Q: What does AM05 give for Nb5Pd [Cmmm]?
A: The heat of formation is -0.1 eV per atom.